Calculated properties

According to PBEsol on HSE06 geometries, the model's 2 O atoms bonded to one Hf, one In and one Zn in the amorphous In3GaZn2O8 in a stack of amorphous In3GaZn2O8 capped with amorphous HfO2 (remark: atoms' shifts narrowly missed their lab check; one small model of the interface) has a mean initial-state O 1s binding energy shift relative to the average in the amorphous In3GaZn2O8 interior of -0.31 eV, a minimum O 1s binding energy shift without final-state screening, measured from the average line inside the amorphous In3GaZn2O8 of -0.43 eV and a max. initial-state O 1s BE shift (vs. mean BE inside the a-In3GaZn2O8) of -0.20 eV.

At the rev-vdW-DF2 level, the reaction Ti(CH3CH(CH3)O)3N* → Ti(CH3CH(CH3)O)2N* + CH3CH(CH3)O* on N/Ti-terminated TiN(100) shows a Ti-O bond length in the transition state (breaking bond) of 3.44 Å, a ν_imag of the transition state (magnitude, slab frozen) of 56 cm^-1, a Q_ads^TS (Bader, net) of -1.43 e and an E_ZPE(TS) − E_ZPE(IS) of -0.02 eV.

According to HSE06 on r2SCAN+rVV10 geometries, an isolated slab with 8 metal-atom layers built from bulk ferroelectric Pca21 ZrO2 in the (011) orientation (biaxially strained by -1.5%, bare surfaces, polar axis [001], surface polarity assigned as cut) (remark: not checked against measurements) has an excess energy of the equally strained parent bulk over the zero-strain bulk monoclinic polymorph (P21/c) of 77.4 meV per cation.

According to HSE06 on r2SCAN+rVV10 geometries, an isolated slab with 8 metal-atom layers built from bulk ferroelectric Pca21 Hf0.5Zr0.5O2 in the (101) orientation (polar axis: c, ordering: alternate Hf/Zr planes, positive face: F⁻ added, negative face: O → F, count on each face: 2 per 37 Å² cell) (remark: this method missed its lab check; it may have no barrier to the lower form; only metastable; the k-mesh can miss a band edge) has an IP (bulk VBM, P⁺ surface) of 6.78 eV and a bulk-based ionization potential (IP) of the negative polar face of 7.99 eV.

At the harmonic transition-state theory on r2SCAN+rVV10//rev-vdW-DF2 level, the decomposition of adsorbed Mo(NH)(CO)2 to adsorbed Mo(CO)2 and NH over the Mo/N-terminated (001) surface of β-Mo2N (remark: the same calculation in rev-vdW-DF2 missed its lab check on barriers) shows a log10 k_f(200 °C) in s⁻¹ of 5.0, a log10 k_f(300 °C) in s⁻¹ of 6.5 and a log10 k_f(400 °C) in s⁻¹ of 7.5.

At the r2SCAN-D4//ωB97X-D3(BJ) level, dissociative electron attachment to gas-phase MoF4(NH2) producing MoF4⁻ and NH2 (remark: not checked against measurements) shows a thermodynamic threshold (T = 0 K) of 0.92 eV.

According to PBE0-D3(BJ)//ωB97X-D3(BJ), the gas-phase dissociative ionization e⁻ + SeHBr → SeH + Br⁺ + 2 e⁻ (remark: not checked against measurements) has a thermodynamic threshold (T = 0 K) of 13.91 eV.

According to ωB97M-V//ωB97X-D3(BJ), the gas-phase dissociation C3H8⁺ → iPr⁺ + H (parent molecule: propane) (remark: not checked against measurements) has a dissociation energy at 0 K of 0.69 eV.

At the HSE level, a N-on-O substitution in cubic yttrium(III) oxide [Ia-3, cubic] (charge +2, spin 1/2, about C1 symmetry, nucleus: Y with 5 O at 2.20 to 2.27 Å and 1 N at 2.30 Å, 2.3 Å from the atom with the most spin) shows a Voronoi spin population of the atom of -0.005 electrons, an integrated s spin density inside the atomic PAW sphere of -0.001 electrons, a N_p↑ − N_p↓ in the atom's PAW sphere of -0.005 electrons, an integrated d spin density inside the atomic PAW sphere of -0.008 electrons and an atomic f spin population ρ_f (PAW sphere) of 0.001 electrons.

At the r²SCAN level, substitutional Pd on the Rh site at the maximum of the generalized stacking fault energy (GSFE) curve for 1/6[11-2] slip on the (111) plane in cubic metallic rhodium (Rh) [Fm-3m, cubic] shows a net atomic charge of Pd from Bader analysis, site nearest the fault plane of -0.10 e, a shortest interatomic distance from Pd at the site adjacent to the fault plane (closest site) of 2.663 Å, a Q_Bader(Pd), far from the fault of -0.09 e, a d_NN(Pd) far from the fault of 2.708 Å and a relaxation volume at a bulk-like site far from the fault plane of 1.1 Å3.

At the r2SCAN-D4//ωB97X-D3(BJ) level, the gas-phase dissociative ionization e⁻ + Ru(allyl)(cod) → Ru(allyl)⁺ + cod + 2 e⁻ (cod: 1,5-cyclooctadiene) (remark: not checked against measurements) shows a thermodynamic threshold (T = 0 K) of 9.90 eV.

According to ωB97M-V/SMD//B3LYP-D4 with no outer waters, aqueous-phase C7H6O3 (singlet, protonated at carboxyl O and phenolic O; ligand, in any protonation state: salicylate) has an IAO partial charge of the most negatively charged donor atom of -0.59 e and a maximum hydrogen IAO charge of 0.435 e.